Calculated properties

Crystal & Symmetry & Functional & Cell volume per atom [A^3/atom] \\
\hline
rubidium thorium protactinium telluride (Rb$_{2}$ThPaTe$_{4}$) & P2/m & r2SCAN+rVV10 & 37.4 \\